SCAN+rVV10 predicts that OsGa3 (space group P4_2/mnm) (+2.4% biaxial strain in the (001) plane, other dimensions held) has a computed E_g of 0.8 eV.
r²SCAN50 gives ordered RbAuSe0.5S0.5 (space group Amm2) a computed E_g of 5.2 eV.